Simulation summary

[transition-state theory on rev-vdW-DF2//r2SCAN+rVV10] AlAs(110) surface without adsorbates, reaction Mg (adatom) + Al (top layer) → Mg (top layer) + Al (adatom) (an adatom's exchange into the top layer), 1.36 nm² surface cell (remark: not checked against measurements): common logarithm of the reaction rate constant over the barrier (s⁻¹) at T = 400 °C = 3.0, common logarithm of the reaction rate constant over the barrier (s⁻¹) at T = 550 °C = 4.9, common logarithm of the reaction rate constant over the barrier (s⁻¹) at T = 700 °C = 6.2
[transition-state theory on rev-vdW-DF2//r2SCAN+rVV10] α-cristobalite SiO2(101) with a single-silanol density of 4.9 nm⁻², reaction O-H* + Ge(OMe)4 → O-Ge(OMe)3* + MeOH (first ligand exchange), 1.63 nm² supercell (remark: r2SCAN+rVV10 missed its lab check on barriers): common logarithm of the rate coefficient in s⁻¹ for reaction from the adsorbed state at T = 100 °C = 2.4, common logarithm of the rate coefficient in s⁻¹ for reaction from the adsorbed state at T = 200 °C = 4.4, common logarithm of the rate coefficient in s⁻¹ for reaction from the adsorbed state at T = 300 °C = 5.7, common logarithm of the rate coefficient in s⁻¹ for reaction from the adsorbed state at T = 400 °C = 6.6
[transition-state theory on RPBE//r2SCAN+rVV10] otherwise clean GaN(10-10), reaction Al(CH3)2* + H* → AlCH3* + CH4(g) (elimination from an adsorbed fragment; the group's CH3 leaves with the other site's H) at two bonded surface atoms (Ga-H and N-Al(CH3)2), 1.32 nm² cell (remark: not checked against measurements; the surface rearranged as it relaxed): log10 k (s⁻¹) for barrier crossing from the initial state of the path, 700 °C = 4.4, log10 k (s⁻¹) for barrier crossing from the initial state of the path, 900 °C = 6.0, log10 k (s⁻¹) for barrier crossing from the initial state of the path, 1100 °C = 7.2
[transition-state theory on HSE06-D3(BJ)//r2SCAN+rVV10] 2×1-reconstructed clean Si(001), reaction PH3(g) → PH2* + H* (dissociative adsorption) at neighbouring atoms of two dimers in one row (bare Ge and bare Ge), 2.36 nm² surface cell (remark: r2SCAN+rVV10 missed its lab check on barriers; a state with two lone dangling bonds may have a lower, spin-polarized form; the adsorbed state is at another site): log10 of the rate coefficient in s⁻¹ for crossing the barrier out of the adsorbed state at 400 °C = 5.9, log10 of the rate coefficient in s⁻¹ for crossing the barrier out of the adsorbed state at 600 °C = 7.4, log10 of the rate coefficient in s⁻¹ for crossing the barrier out of the adsorbed state at 800 °C = 8.3, log10 of the rate coefficient in s⁻¹ for crossing the barrier out of the adsorbed state at 1000 °C = 9.0
[transition-state theory on r2SCAN+rVV10] bare Ge(100) surface with buckled (asymmetric) dimers ordered p(2×2), reaction H2S → SH* + H* (dissociative adsorption), 1.28 nm² surface cell (remark: this method missed its lab check on barriers): log10 of the rate coefficient in s⁻¹ for crossing the barrier out of the adsorbed state at 100 °C = 10.5, log10 of the rate coefficient in s⁻¹ for crossing the barrier out of the adsorbed state at 200 °C = 10.7, log10 of the rate coefficient in s⁻¹ for crossing the barrier out of the adsorbed state at 300 °C = 10.9, log10 of the rate coefficient in s⁻¹ for crossing the barrier out of the adsorbed state at 400 °C = 11.1
[transition-state theory on rev-vdW-DF2//r2SCAN+rVV10] otherwise clean GaAs(001)-c(4×4)α, reaction C(CH3)3* → H* + CH2C(CH3)2(g) (β-hydride elimination; the group's β H atom goes to a surface Ga atom that is two bonds from its site) at the two atoms of one dimer (Ga-C(CH3)3 and bare As), dimer located midway along its block, lateral cell area 1.28 nm² (remark: not checked against measurements): common logarithm of the reaction rate constant over the barrier (s⁻¹) at T = 400 °C = 1.1, common logarithm of the reaction rate constant over the barrier (s⁻¹) at T = 550 °C = 3.3, common logarithm of the reaction rate constant over the barrier (s⁻¹) at T = 700 °C = 4.9
[transition-state theory on r2SCAN+rVV10] Ta(110) with 0.8 Cl per nm² on its terrace, etch step *TaCl2 + *Cl → TaCl3(g) (the Ta is an adatom, and takes Cl from the terrace), 1.23 nm² cell (remark: not checked against measurements; a higher saddle may lie on the way; the products lie above the transition state; the saddle may be that of another motion): log10(k [s⁻¹]) of the activated step at 25 °C = -0.4, log10(k [s⁻¹]) of the activated step at 250 °C = 5.3, log10(k [s⁻¹]) of the activated step at 600 °C = 8.3
[transition-state theory on HSE06-D3(BJ)//r2SCAN+rVV10] fluorinated wurtzite ZnO(10-10) with 11.9 F/nm², ligand transfer F* + Htfac → tfac* + HF (tfac = trifluoroacetylacetonate), which hands tfac to a top Zn atom (originally bonded to 4 F and 1 O), 1.34 nm² surface cell (remark: r2SCAN+rVV10 missed its lab check on barriers; a higher saddle may lie on the way; the barrier may be largely the molecule's release from another site; the surface is metastable, as it has a lower form): log10 of the unimolecular rate constant in s⁻¹ at 150 °C, adsorbed state to transition state = 7.0, log10 of the unimolecular rate constant in s⁻¹ at 250 °C, adsorbed state to transition state = 7.9, log10 of the unimolecular rate constant in s⁻¹ at 350 °C, adsorbed state to transition state = 8.6